At the r2SCAN+D3(BJ) level, MgZnPb2Br8 [C2/m] shows a hole conductivity effective mass (directional harmonic mean) of 0.876 m_0, a highest Γ-point phonon frequency of the simulation cell of 226.1 cm⁻¹ and a formation energy referenced to the P2/m phases of MgPbBr4 and ZnPbBr4 of 0.740 meV/atom.